When Li incorporated on the Y sublattice in YAG (yttrium aluminium garnet) is calculated with r2SCAN with HSE06 band edges (remark: a further charge may be stable), the maximum stable charge state, q_max is 0.00 e and the lower end of the stable charge-state range is -2 e.
When Pt incorporated on the Ba sublattice in tetragonal perovskite barium metatitanate is calculated with r2SCAN with HSE06 band edges (remark: the perfect host is probably unstable at 0 K; a charge may not be stable; a further charge may be stable), the maximum stable charge state, q_max is 6 e.